Calculated properties

## tungsten dinitride (WN2) in Fd-3m, #227, uniaxial strain ε = +4.5% along [001]
DFT-PBE results
electron band mass: 0.15 m_0

## LiO3Cl in P2_1/m, #11
TPSS results
electron band mass: 3.60 m_0

## silver tantalum niobium oxide Ag2TaNbO6 in R-3, #148
DFT (LDA) results
electron band mass: 0.44 m_0

## RbLiF2 in C2/c, +2% uniaxial strain along [100], other dimensions held
DFT-PBE results
electron band mass: 0.54 m_0

## barium hafnium zirconium oxide Ba2HfZrO6 in P4/mmm, #123, at the lattice parameters of Pb2HfZrO6
DFT-PBEsol results
electron band mass: 0.46 m_0

## Ag6SiMoO8 in R3, #146
PBEsol+U results
remark: doubtful: it relaxed to a cell whose proportions differ from the given one's by over 8%
electron band mass: 0.61 m_0

## NaBBr4 in Cmcm, #63
DFT-PBEsol results
electron band mass: 0.38 m_0

## TiSi2C3 in P3m1, #156, ε = +3% along [0001], all other strain components zero
DFT-PBE results
remark: doubtful: the k-points may have missed a band edge, or a crossing of bands
electron band mass: 1.14 m_0